First-principles data

Mg8Pd2Ag4SnSi (C2/m, #12), at 3 GPa by r2SCAN meta-GGA => N(E) within ~0.4 eV of E_F 0.264 states/eV per atom
MoNi3 (P63/mmc) by DFT (PBEsol) => enthalpy of formation -0.06 eV atom⁻¹
Ru3Pt (Imm2), +4.5% shear strain between [100] and [010] by HSE06 hybrid DFT => N(E) within ~0.2 eV of E_F 0.773 states/eV per atom, mean magnitude of the group velocity on the Fermi surface 5.010 10⁵ m/s, strain energy per atom 10.28 meV atom⁻¹, σ_shear 5.339 GPa
TiNiAl3 (P3m1) by SevenNet-l3i5 (machine-learned potential) => isotropic shear modulus μ (Hill approximation) 29.88 GPa, Young's modulus (Voigt–Reuss–Hill average) 81.20 GPa, C11 135.8 GPa, C12 92.82 GPa, C13 76.70 GPa, C33 109.5 GPa
trigonal Se, +4.5% uniaxial strain along [11-20], other dimensions held by rev-vdW-DF2 => effective mass of electrons 0.13 m_0
CaLa3Te4 (Cmmm, #65) by PET-MAD-S 1.6 (machine-learned potential) => enthalpy of formation -1.82 eV atom⁻¹
C7H11NO5 (P-1, #2), -1% uniaxial strain along [010] by r2SCAN meta-GGA (remark: doubtful) => effective mass of electrons 7.17 m_0
Ni2AgSn6 (C2/m, #12), -0.75% biaxial strain in the (001) plane by r2SCAN meta-GGA => N(E) within ~0.2 eV of E_F 0.420 states/eV per atom, strain energy per atom 0.525 meV atom⁻¹, mean in-plane normal stress in the tension-positive convention -0.457 GPa
AuGaSTe (Cc, #9) by LAK => effective mass of electrons 0.39 m_0
Ta2Ir5RuGe4 (I4/mmm, #139) by DFT (PBEsol) (remark: without LO-TO splitting) => top zone-centre optical mode 256 cm-1
RbKLiSb (P-6m2) by revTPSS => effective mass of electrons 0.16 m_0
BaCaHf2O6 (Amm2) by DFT-LDA => calculated bandgap 3.66 eV
In2ZnN (Cmcm, #63), -1.5% uniaxial strain along [100] by DFT-LDA => N(E) within ~0.2 eV of E_F 0.217 states/eV per atom
BaMgCu5P2 (P4/mmm, #123), on the lattice of BaMgNi5P2 by r2SCAN meta-GGA (remark: doubtful) => N(E) within ~0.2 eV of E_F 0.223 states/eV per atom
MgYNi4 (F-43m) by MN12-L => N(E) within ~0.2 eV of E_F 0.618 states/eV per atom
W2CoIr (Pmma, #51) by DFT (PBEsol) => V/N 13.8 Å³ per atom